Task: estimate the DFT (PBEsol) result for MgCdZn2O4 (space group P3m1) (-2.25% biaxial strain in the (0001) plane, other dimensions held) (remark: doubtful).
Answer: energy relative to the unstrained cell 11.88 meV/atom

Task: estimate the PET-OMAD-S (machine-learned potential) result for RbSrLaTeO6 (space group F-43m) (-1.6% biaxial strain in the (111) plane) (remark: doubtful: the cells may differ in a second way, such as a distortion that only some of them made, so their differences needn't come from the stated change).
Answer: energy relative to the unstrained cell -22.59 meV/atom and mean in-plane stress, positive in tension 1.752 GPa

Q: What does revTPSS give for SrPbTi2O6 (space group P4/mmm) (+0.75% biaxial strain in the (001) plane)?
A: The energy relative to the unstrained cell is 1.238 meV/atom and the mean in-plane stress, positive in tension is 2.656 GPa.

Task: estimate the SevenNet-0 (machine-learned potential) result for monoclinic Ga₂AlPAs₂ (space group No. 6) (+2% (001) biaxial strain).
Answer: energy relative to the unstrained cell 7.058 meV/atom and mean in-plane stress, positive in tension 2.431 GPa

Q: What does PET-OMat-S (machine-learned potential) give for wurtzite indium(III) phosphide (+4.5% axial strain in the [0001] direction)?
A: The energy relative to the unstrained cell is 17.30 meV/atom and the uniaxial stress, positive in tension is 4.564 GPa.

Task: estimate the EAM (force field) result for γ-TiCu (-1.5% axial strain in the [110] direction).
Answer: energy relative to the unstrained cell 1.061 meV/atom and uniaxial stress, positive in tension -1.545 GPa

Q: What does CHGNet 0.3.0 (machine-learned potential) give for trigonal Cd₂AsCl (space group No. 156) (-2.4% (0001) biaxial strain)?
A: The energy relative to the unstrained cell is 4.102 meV/atom and the mean in-plane stress, positive in tension is -0.777 GPa.

Task: estimate the PBE+D3(BJ) result for monoclinic SnSSe (space group No. 10) (+2% axial strain in the [001] direction).
Answer: energy relative to the unstrained cell 2.903 meV/atom and uniaxial stress, positive in tension 1.918 GPa

Task: estimate the CHGNet 0.3.0 (machine-learned potential) result for orthorhombic VRuO₄ (space group No. 65) (-1.2% axial strain in the [001] direction) (remark: doubtful: it relaxed to a cell whose proportions differ from the given one's by over 8%).
Answer: energy relative to the unstrained cell 0.732 meV/atom and uniaxial stress, positive in tension -1.606 GPa

Task: estimate the EAM (force field) result for rhombohedral NiFe (space group No. 166) (uniaxially strained by +1% along [0001], zero transverse strain).
Answer: energy relative to the unstrained cell 0.999 meV/atom and uniaxial stress, positive in tension 2.799 GPa

Task: estimate the r2SCAN meta-GGA result for tetragonal ordered Ca₀.₅Sr₀.₅O₂ (space group No. 97) (uniaxially strained by +3% along [001], zero transverse strain).
Answer: energy relative to the unstrained cell 8.062 meV/atom and uniaxial stress, positive in tension 6.730 GPa

Q: What does MACE-MPA-0 (machine-learned potential) give for orthorhombic scandium tantalate (space group No. 30) (+0.8% axial strain in the [001] direction)?
A: The energy relative to the unstrained cell is 0.372 meV/atom and the uniaxial stress, positive in tension is 1.244 GPa.

Task: estimate the DFT (PBEsol) result for tetragonal MgGa₂GeN₄ (space group No. 82) (-1.5% (110) biaxial strain).
Answer: energy relative to the unstrained cell 6.160 meV/atom and mean in-plane stress, positive in tension -5.761 GPa

Q: What does PET-OMat-S (machine-learned potential) give for monoclinic ordered Ta₁.₅Nb₀.₅O₅ (space group No. 8) (+1.5% (100) biaxial strain)?
A: The energy relative to the unstrained cell is 7.695 meV/atom and the mean in-plane stress, positive in tension is 5.781 GPa.

Q: What does MACE-MPA-0 (machine-learned potential) give for orthorhombic Ni₄Pt₂Si₃ (space group No. 38) (+0.5% axial strain in the [010] direction)?
A: The energy relative to the unstrained cell is 0.119 meV/atom and the uniaxial stress, positive in tension is 0.604 GPa.

Q: What does PET-OMAD-S (machine-learned potential) give for zinc-blende gallium(III) arsenide (space group No. 216) (-3% axial strain in the [111] direction)?
A: The energy relative to the unstrained cell is 7.667 meV/atom and the uniaxial stress, positive in tension is -3.607 GPa.

Q: What does DFT (PBE) give for Mg5Zn2O7 (space group C2/m) (+3% biaxial strain in the (100) plane, other dimensions held)?
A: The energy relative to the unstrained cell is 18.81 meV/atom and the mean in-plane stress, positive in tension is 9.954 GPa.

Q: What does PBE+D3(BJ) give for trigonal In₃GaTe₂Se₂ (space group No. 156) (+2% (0001) biaxial strain)?
A: The energy relative to the unstrained cell is 4.557 meV/atom and the mean in-plane stress, positive in tension is 1.216 GPa.

Task: estimate the PET-OMat-S+D3(BJ) (machine-learned potential) result for orthorhombic BaSrHfZrO₆ (space group No. 47) (+0.5% axial strain in the [001] direction).
Answer: energy relative to the unstrained cell 0.271 meV/atom and uniaxial stress, positive in tension 1.178 GPa

Task: estimate the PET-MAD-S 1.6 (machine-learned potential) result for Ti2MoIrSi4 (space group Pm) (-4.5% biaxial strain in the (001) plane, other dimensions held).
Answer: energy relative to the unstrained cell 80.72 meV/atom and mean in-plane stress, positive in tension -22.38 GPa

Task: estimate the EAM (force field) result for cubic ordered Mo₀.₈₇₅W₀.₁₂₅ (space group No. 229) (uniaxially strained by -3% along [001], zero transverse strain).
Answer: energy relative to the unstrained cell 21.55 meV/atom and uniaxial stress, positive in tension -14.74 GPa

Task: estimate the PET-OMAD-S (machine-learned potential) result for hexagonal Ti₄CdSnC₂ (space group No. 187) (+1.2% (0001) biaxial strain).
Answer: energy relative to the unstrained cell 3.399 meV/atom and mean in-plane stress, positive in tension 3.084 GPa

Task: estimate the DFT (PBEsol) result for cubic SrTiO3 (space group Pm-3m) (+3% uniaxial strain along [001]).
Answer: energy relative to the unstrained cell 8.871 meV/atom and uniaxial stress, positive in tension 7.892 GPa

Q: What does PET-OMat-S (machine-learned potential) give for monoclinic Ba₂Al₄AsP₃ (space group No. 4) (-1% axial strain in the [100] direction)?
A: The energy relative to the unstrained cell is 0.506 meV/atom and the uniaxial stress, positive in tension is -0.618 GPa.